Calculated properties

## Ti4GeSi (space group P4/mcc), neutral Ge monovacancy, 24 atoms per supercell, pure elements as reference
GGA-PBEsol results
ΔE_f: 3.0 eV

## Sc5Co2Ag (space group Fmmm), neutral Ag-on-Co antisite, 32-atom cell, from the pure elements
HSE06 hybrid DFT results
remark: doubtful: it includes the strain energy of another functional's geometry
ΔE_f: 0.0 eV

## TiPt6Sn (space group P4/mmm), neutral Ti monovacancy, 32 atoms per supercell, pure elements as reference
HSE06 hybrid DFT results
remark: doubtful: it includes the strain energy of another functional's geometry
ΔE_f: 4.6 eV

## Ga7P3As4 (space group Imm2), neutral As monovacancy (site 1 of 4), 28 atoms per supercell, pure elements as reference
r²SCAN+D4 results
remark: doubtful: it includes the strain energy of another functional's geometry
ΔE_f: 3.7 eV

## Ge2SbS3 (space group P-1), neutral Sb monovacancy, 36 atoms per supercell, pure elements as reference
r²SCAN+rVV10 results
ΔE_f: 0.2 eV

## NaLuRuH6 (space group F-43m), neutral Na monovacancy, 36 atoms per supercell, pure elements as reference
MACE-MPA-0+D3(BJ) (machine-learned potential) results
ΔE_f: 2.2 eV

## Ag5ZnIn (space group P4/mmm), neutral In interstitial, 28 atoms per supercell, pure elements as reference
r2SCAN meta-GGA results
remark: doubtful: a reported test of magnetic order or of stability may not show what is said of it
ΔE_f: -0.7 eV

## Hg2SSe (space group P3m1), neutral Hg vacancy (next to 3 S and 1 Se), 36-atom cell, from the pure elements
r2SCAN meta-GGA results
ΔE_f: 2.2 eV

## WRu5Si4 (space group P4/mmm), neutral antisite Ru on the W sublattice, 40 atoms per supercell, pure elements as reference
optPBE-vdW results
remark: doubtful: it includes the strain energy of another functional's geometry
ΔE_f: -0.1 eV

## B2 WMo, neutral W monovacancy, in the molybdenum-rich limit, using a cell of 32 atoms
PET-MAD-S 1.6 (machine-learned potential) results
ΔE_f: 2.6 eV

## La4CoCl5 (space group C2/m), neutral Cl interstitial, 30 atoms per supercell, pure elements as reference
r²SCAN+SOC results
remark: doubtful: it includes the strain energy of another functional's geometry
ΔE_f: -3.1 eV

## Nb6MoSn (space group Pm-3), neutral Nb-on-Mo antisite, 32-atom cell, from the pure elements
r²SCAN+D3(BJ) results
ΔE_f: 0.1 eV